When a neutral Ta vacancy (site 3 of 3) in TiTaAl2 [Amm2] (24-atom cell, from the pure elements) is calculated with PBEsol, the formation energy is 1.8 eV.
When the (10-10) face of TaNb<sub>2</sub>N<sub>3</sub> [R32, rhombohedral] (t<sub>film</sub> = 8.8 Å) is calculated with PBEsol, the surface energy is 3.3 J/m2.
We ran PBE on the (010) face of AlTaO<sub>4</sub> (aluminum orthotantalate) [C2/c, monoclinic] (t<sub>film</sub> = 10.0 Å) and found that its ionization energy is 7.0 eV.
We ran r2SCAN on a neutral V<sub>Pd</sub> center in PtPdGe<sub>2</sub> [Pmn2<sub>1</sub>, orthorhombic] (32 atoms per supercell) and found that its density of states within about 0.4 eV of the Fermi level is 0.294 states/eV per atom.
When Zr2AlN [P63/mmc] is calculated with PBEsol, the lattice constant a is 3.223 Å and the lattice constant c is 14.32 Å.
When the (110) surface of rock-salt SrS [Fm-3m] (4.2 Å film) is calculated with SevenNet-0 (machine-learned potential), the surface energy is 0.7 J/m2.
We ran HSE03 on BeZn<sub>3</sub>S<sub>3</sub>Se [R3m, rhombohedral] and found that its theoretical widest gap near the Fermi level is 2.901 eV and its theoretical gap between filled and empty levels is 2.901 eV.
We ran PBEsol on the (110) face of Ni<sub>3</sub>Sn<sub>2</sub>Bi<sub>2</sub> [C2/m, monoclinic] (t<sub>film</sub> = 11.6 Å) and found that its mean distance to the nearest neighbour is 2.559 Å, its distance between the film's outermost nuclei is 10.66 Å and its shortest distance between two atoms is 2.509 Å.
When an atomically thin sheet of ordered In<sub>0.5</sub>Ga<sub>0.5</sub>Se is calculated with PBEsol (remark: doubtful), the ionization energy is 6.1 eV.
When a neutral V<sub>C</sub> center (site 1 of 8) in SiC<sub>4</sub> [R3m, rhombohedral] (40 atoms per supercell) is calculated with PBE+D3 (remark: doubtful), the net spin moment of the cell is 0.125 μB and the largest spin moment on one atom is 0.016 μB.
We ran LDA on the (11-20) face of ordered Sn<sub>0.25</sub>Si<sub>0.75</sub>C [P3m1, trigonal] (t<sub>film</sub> = 6.4 Å) and found that its electron affinity is 4.7 eV.
We ran PBEsol on the (001) face of scheelite lanthanum orthoniobate (t<sub>film</sub> = 5.8 Å) and found that its electron affinity is 2.6 eV.
We ran optB88-vdW on the (010) surface of SrHfRu4Si4 [C2/m] (6.2 Å film) and found that its work function is 4.4 eV.
We ran PBEsol on Zr substituting for W in WMo2 [P-3m1] (1 in 9) and found that its lattice constant a is 4.445 Å, its lattice constant c is 2.736 Å, its mean distance from the doped site to its 8 nearest neighbours is 2.768 Å and its change in volume per atom is 1.026 %.
When the (11-20) face of ordered Cd<sub>0.5</sub>Zn<sub>0.5</sub>S [P3m1, trigonal] (t<sub>film</sub> = 7.9 Å) is calculated with revPBE, the theoretical band gap is 2.3 eV.
We ran MACE-MPA-0 (machine-learned potential) on GeCSi6 [Cm] and found that its formation energy is 0.2 eV/atom.
When Na<sub>2</sub>BiSbSe<sub>4</sub> [Imma, orthorhombic] is calculated with MACE-MPA-0 (machine-learned potential), the bulk modulus is 35 GPa.
We ran PBEsol on rutile-type cobaltous fluoride and found that its lattice constant a is 4.608 Å and its lattice constant c is 3.187 Å. Experimentally, it has a = 4.695, c = 3.18 Å (rutile).
We ran r²SCAN+rVV10 on a Pb<sub>Al</sub> center (next to 1 Ga and 3 Se) in a sheet of ordered Al<sub>0.5</sub>In<sub>0.25</sub>Ga<sub>0.25</sub>Te<sub>0.25</sub>Se<sub>0.75</sub> (substituted fraction x = 1/8) and found that its substitution energy is 2.0 eV.
When an atomically thin sheet of ordered In<sub>0.75</sub>Ga<sub>0.25</sub>Se [Cm, monoclinic] (2-layer-thick film) is calculated with HSE06@PBE (remark: doubtful), the ionization energy is 6.1 eV.
We ran r²SCAN+rVV10 on ordered Sc<sub>0.5</sub>In<sub>0.5</sub>N [P4/mmm, tetragonal] and found that its theoretical smallest direct gap is 1.403 eV.
We ran PET-OMAD-S (machine-learned potential) on the (101) surface of Bi2O2Se [I4/mmm] (7.4 Å film) and found that its surface energy is 0.5 J/m2.
We ran PBE on GaAl4Sb5 [R3m] (remark: without LO-TO splitting) and found that its highest zone-center phonon frequency is 317 cm-1.
We ran PBE on a Ge<sub>P</sub> center (site 2 of 3) in ordered NbAs<sub>0.25</sub>P<sub>0.75</sub> [Cc, monoclinic] (substituted fraction x = 1/12) and found that its theoretical gap between filled and empty levels is 0.000 eV.